Simulation summary

[HSE06 on r2SCAN geometries] amorphous InGaZnO₄, O atom (bonded to 1 In, 1 Ga and 1 Zn; 3.19 Å from the defect) at interstitial H (charge -1; as a hydroxyl; nearest metals Ga at 2.4 Å, Zn at 2.7 Å, In at 2.7 Å, Ga at 2.9 Å and Ga at 3.0 Å) (remark: such values missed their lab check; a learned potential made the glass; metals trap two of the electrons, and in HSE06 such forms are almost never as stable as charge +1; includes a lasting rearrangement of the glass; the sign means little, as η is near 1): oxygen-17 quadrupolar coupling C_Q = 4.55 MHz